| crystal | symmetry | case | functional | remark | result |
|---|---|---|---|---|---|
| RuLaSi3 | I4mm | - | PBEsol | - | ΔHf -0.77 eV/atom |
| Ni16FeCa2 | R3m | - | r2SCAN | - | compression modulus 152 GPa |
| orthorhombic ScLaO3 | - | - | r²SCAN+rVV10 | - | ΔHf -3.90 eV/atom |
| Al3Pd5 | I4/mmm | - | r2SCAN | - | ΔHf -0.79 eV/atom |
| Pd2SbPo | P-6m2 | (10-11)-oriented surface, a different cut | r²SCAN+rVV10 | - | surface energy γ 0.83 J/m2 |
| CdLuCsTe3 | Cmcm | - | r2SCAN | - | compression modulus 20 GPa |
| SrMg2Bi2 | P-3m1 | - | HSE06 | - | calculated band gap Eg 1.07 eV |
| PdNi7Si8 | P-1 | (-111)-oriented surface, spin polarisation off | PBEsol | - | surface energy γ 1.82 J/m2 |
| NbNd2KO6 | P21/c | (011)-oriented surface, a different cut | r2SCAN | may be polar | surface energy γ 1.10 J/m2 |
| ZnCdCu4Ge2S8 | P-42m | - | r2SCAN | - | ΔHf -0.54 eV/atom |
| Sn2Ti3O10 | P-421m | - | r2SCAN | - | calculated band gap Eg 2.39 eV |
| GaTaHfC | P63mc | - | r2SCAN | - | shear modulus G 120 GPa; elastic modulus (E) 295 GPa |
| Pd4Au3Pb | Fmmm | - | r2SCAN | - | magnetic moment 0.00 Bohr magnetons per atom |
| Cu2GeTeS2 | Cc | V_Cu× center | r2SCAN | - | vacancy-induced change in total magnetic moment 0.00 μ_B |
| SnCrO2 | R-3m | (01-111)-oriented surface | r2SCAN | - | non-dissociative H2 adsorption energy with the r2SCAN functional -0.12 eV |
| SiAs2Se4 | R-3m | - | rev-vdW-DF2 | - | ΔHf -0.09 eV/atom |